Simulation summary

Compound  Symmetry  Functional  B0 [GPa]
rhombohedral BiNiO3  R3c, No. 161  r2SCAN+U  119
NaIn2SbN4  Pmn21  r2SCAN+rVV10  113
triclinic Mo2O5(TeO3)  P-1, No. 2  r2SCAN+rVV10  57
rhombohedral BaNiO3  R-3m, No. 166  r2SCAN meta-GGA  108
MoO3  Pc  r2SCAN meta-GGA  101
SiNF  R3m  r2SCAN+rVV10  85
monoclinic Co7GeSi17  P21/m, No. 11  r2SCAN meta-GGA  163
orthorhombic TaRhPt  Pnma, No. 62  r2SCAN meta-GGA  255
tetragonal NaLiCuAl4Si2  I4mm, No. 107  r2SCAN meta-GGA  55
trigonal LiScTe2  P3m1, No. 156  r2SCAN meta-GGA  34
rhombohedral VS2  R-3m, No. 166  r2SCAN+rVV10  30
tetragonal YMnFeSi2  I-4m2, No. 119  r2SCAN meta-GGA  107
monoclinic Hf6Nb43Ge23  Pm, No. 6  r2SCAN meta-GGA  179
triclinic Ni(NO3)2  P-1, No. 2  r2SCAN+U+rVV10  27
monoclinic Sc2GaAlO6  P21/c, No. 14  r2SCAN meta-GGA  219
orthorhombic CsBa20O20  Cmmm, No. 65  r2SCAN+rVV10  40